Within DFT-r2SCAN, Y₃O₂(SeO₃)₂Cl (Pnma) (at 300 K) is found to have an intragranular κ_lat along the a axis (grain size 100 nm) of 1.6 W m⁻¹ K⁻¹, a lattice thermal conductivity along the b axis within a single 100 nm grain of 1.3 W m⁻¹ K⁻¹ and a κL ∥ c (within one 100 nm grain) of 1.5 W m⁻¹ K⁻¹.

Within DFT-r2SCAN, Na2Mg2FeH8 (Pbam) (at 300 K) is found to have an intragranular κ_lat along the a axis (grain size 100 nm) of 4.2 W m⁻¹ K⁻¹, a lattice thermal conductivity along the b axis within a single 100 nm grain of 3.1 W m⁻¹ K⁻¹ and a κL ∥ c (within one 100 nm grain) of 4.9 W m⁻¹ K⁻¹.

Cr2VO5 (I41/amd) (at 600 K) was studied in r²SCAN+U, where its intragranular κ_lat along the a axis (grain size 100 nm) equals 7.4 W m⁻¹ K⁻¹, its lattice thermal conductivity along the b axis within a single 100 nm grain equals 7.4 W m⁻¹ K⁻¹ and its κL ∥ c (within one 100 nm grain) equals 2.6 W m⁻¹ K⁻¹.

Within r²SCAN+U, MgFeCrO₄ (Imma) (at 600 K) is found to have an intragranular κ_lat along the a axis (grain size 100 nm) of 7.8 W m⁻¹ K⁻¹, a lattice thermal conductivity along the b axis within a single 100 nm grain of 8.6 W m⁻¹ K⁻¹ and a κL ∥ c (within one 100 nm grain) of 7.2 W m⁻¹ K⁻¹.